rev-vdW-DF2 predicts that BaTiS3 (space group C2/m) has a formation energy of -1.92 eV per atom. HSE06 hybrid DFT gives HgCd2Te3 (space group Pmn21) (on the lattice of PbCd2Te3) a calculated band gap of 1.51 eV. r2SCAN meta-GGA predicts that MgCu2SiS2Te2 (space group C2) has a mean electronic relative permittivity of 7.689 and a long-wavelength refractive index (mean over directions) of 2.773. HSEsol gives LaZrBi (space group P4/nmm) a density of states within about 0.2 eV of the Fermi level of 0.721 states/eV per atom. PET-OMat-S (machine-learned potential) gives Lu4P3Sb (space group Cmmm) (remark: without LO-TO splitting) a highest zone-center phonon frequency of 296 cm⁻¹. HISS gives CuAgGa4As2S4 (space group C222) a mean electron effective mass of 0.19 electron masses. HSE06 hybrid DFT gives TaRuNi4 (space group F-43m) (remark: doubtful) a formation energy of -0.17 eV per atom. WC gives ordered Mg0.5Cd0.5S (space group P1) a calculated band gap of 1.91 eV. r2SCAN+D3(BJ) predicts that ordered AlP0.5As0.25Sb0.25 (space group R3m) has a formation energy of -0.51 eV per atom. MEAM (force field) predicts that C15 TiCo2 (space group Fd-3m) (+2% biaxial strain in the (110) plane) has a lowest optical phonon at the zone centre (negative if imaginary) of 87.86 cm⁻¹. DFT-LDA gives Sc3SnO (space group Pm-3m) a density of states within about 0.2 eV of the Fermi level of 0.909 states/eV per atom, a shear modulus (Hill average) of 46.52 GPa, a Young's modulus (Hill average) of 123.5 GPa, an elastic constant C11 of 169.0 GPa, an elastic constant C12 of 94.58 GPa and an elastic constant C44 of 54.02 GPa. SevenNet-l3i5 (machine-learned potential) predicts that MoTiAl2 (space group P4/mmm) has a volume of 15.5 Å³ per atom. HSE06 hybrid DFT predicts that TiPt2Ag (space group I4/mmm) has a calculated band gap of 0.00 eV. DFT (PBEsol) gives HfHgCu4 (space group F-43m) a shear modulus (Hill average) of 76.91 GPa, a Young's modulus (Hill average) of 198.8 GPa, an elastic constant C11 of 245.6 GPa, an elastic constant C12 of 116.5 GPa, an elastic constant C44 of 86.46 GPa and a Poisson's ratio (Hill average) of 0.292. PET-OMat-S (machine-learned potential) gives Au3TlTiS4 (space group P-43m) a shear modulus (Hill average) of 9.47 GPa, a Young's modulus (Hill average) of 26.50 GPa, an elastic constant C11 of 65.50 GPa, an elastic constant C12 of 33.22 GPa, an elastic constant C44 of 6.52 GPa and a highest zone-centre vibration of the computed cell of 381.6 cm⁻¹. HSE06 hybrid DFT gives ordered In0.2Al0.8Sb0.8P0.2 (space group Cm) a formation energy of -0.32 eV per atom.